Simulation summary

We ran r2SCAN, with independent particles on orthorhombic Al₂B₂Co₃ (space group Cmmm) (gap: HSE06) and found that its thickness for an optical density of 3 at 193 nm is 48 nm, its film's refractive index n at 193 nm is 2.44 and its film's extinction coefficient k at 193 nm is 2.16.
When the cubic HgO₄Y₂(1 0 0) surface (space group Fd-3m) is calculated with r²SCAN (remark: may be polar), the surface energy is 1.07 J/m².
We ran r2SCAN+rVV10 on cubic La₄Te₃Zn (space group Pm-3m) and found that its shear modulus is 29 GPa and its Young's modulus is 74 GPa.
We ran r2SCAN+rVV10, from the Fermi surface on Sb2I2F11 (space group C2) and found that its mean plasma frequency is 1.90 eV.
When the tetragonal AlCd₂CuS₄(1 1 2) surface (space group I-4) is calculated with r²SCAN, the surface energy is 0.63 J/m².
When Pd4InGe (space group Pmc21) is calculated with Meep, on r2SCAN, the wire-grid extinction ratio at 248 nm is 24.1 dB and the wire-grid transmittance at 248 nm is 44 %.
When trigonal Bi₃Ca₉N₂ (space group P-3m1) is calculated with r2SCAN, for the best-conducting or the mean polarisation (remark: above a zero of ε1 at 0.92 eV that is too damped to count), the energy of the lowest plasmon for the best-conducting or the mean polarisation is 12.06 eV.
When Rb2TiSi3O9 (space group P63/m) (temperature: 300) is calculated with HSE, the lattice thermal conductivity in its best direction at 300 K by the Boltzmann equation in HSE06 is 3.23 W/(m K), the mean lattice thermal conductivity with one isotope of each element at 300 K by the Boltzmann equation in HSE06 is 2.59 W/(m K), the share of the heat-carrying phonons' scattering that is by four-phonon collisions at 300 K by the Boltzmann equation in HSE06 is 13.1 %, the free path beyond which half of the heat is carried at 300 K by the Boltzmann equation in HSE06 is 4.1 nm, the lattice thermal conductivity along a at 300 K by the Boltzmann equation in HSE06 is 2.24 W/(m K) and the lattice thermal conductivity along b at 300 K by the Boltzmann equation in HSE06 is 2.24 W/(m K).
We ran HSE on stannite Cu2ZnGeSe4 (space group I-42m) and found that its magnetic moment is 0.00 μB per atom.
We ran r²SCAN on orthorhombic BaCd₄Ge₂ (space group Cmmm) and found that its volume is 24.0 Å³ per atom.
We ran full matrix elements in PBEsol, on HSE06's bands on calcite-type scandium borate and found that its electron mobility from full matrix elements is 20 cm²/(V s).
We ran HSE on monoclinic K₂O₄Zn₃ (space group C2/c) (remark: or more) and found that its least vertical distance from the electrons' band to the next, near its edge, in HSE06 is 3 eV.